Calculated properties

ordered SrHf0.5Zr0.5O3 (I4/m) by DFT-PBEsol → volume 14 A^3/atom
Li2V3SbO8 (R-3m) by PBE+U → volume 11 A^3/atom
Sn5C3Ge2 (Imm2) by DFT (LDA) → formation enthalpy 0.7 eV/atom
ordered AlAs0.5Sb0.5 (P3m1) by DFT-r2SCAN → calculated bandgap 0.8 eV
ordered MgSe0.8Te0.2 (I-4m2) by DFT-r2SCAN → mass per unit volume 3.404 g cm⁻³, mean distance to the closest neighbouring atom 2.601 angstrom, cell parameter a 4.282 angstrom, lattice parameter c 30.07 angstrom, Mg-site bond length averaged over the 4 nearest neighbours 2.618 angstrom
GeSn2N4 (Pm) by PET-OMAD-S (machine-learned potential) → formation enthalpy 0.1 eV/atom
BaIn2Al2 (Imm2), +3.6% biaxial strain in the (001) plane by DFT-PBEsol → maximum first-shell bond length around aluminum 2.896 angstrom, (001) out-of-plane strain -3.259 %
BaPbZr2O6 (Pmm2), -1.6% strain applied along the [001] axis by LAK → electron effective mass 0.73 m₀
Li4ZrS3O (Cmc21) by DFT-PBE → volume 18 A^3/atom
Al3PNSb (Imm2) by DFT-PBE → volume 19 A^3/atom
Mg2CeLa (Fm-3m), (001) plane strained biaxially by +0.5% by PET-OMat-S (machine-learned potential) → volume 30 A^3/atom
CaMnSSe (Cm), +0.8% strain applied along the [100] axis by DFT-PBEsol → maximum spin magnetic moment on a single atom 4.143 μ_B, strain energy 0.277 meV per atom, axial stress under uniaxial loading (tensile positive) 0.623 GPa